Crystal  Case  Theory  Remark  Result
4H-SiC (P63mc) with Tl on 6.25% of the C sites (3.0×10²¹ cm⁻³)  periodic array of neutral dopants, site beside 4 Si (hexagonal), at the undoped r2SCAN lattice, site symmetry 3m, no spin-orbit coupling  HSE06 on r²SCAN geometries  not checked against measurements; the structure may be peculiar to so small a cell; another form is close in energy, and other methods may prefer it  EV(doped) − EV(undoped) with the host cores aligned -0.324 eV; unfolded spectral weight of the valence band maximum 72 %; VBM weight on Tl 0.3 %
P63mc phase of AlN incorporating 1.3×10²¹ S atoms per cm³ in place of 2.78% of its N atoms  periodic array of neutral dopants, undoped r2SCAN lattice, site symmetry m, no SOC  TASK on r²SCAN geometries  not checked against measurements  EV(doped) − EV(undoped) with the host cores aligned -0.037 eV; unfolded spectral weight of the valence band maximum 97 %; VBM weight on S 2.8 %; minority-minus-majority spin splitting of the valence band maximum (VBM) 0.015 eV; host-core-aligned shift of the conduction band minimum (CBM) with doping 0.011 eV; CBM spectral weight 77 %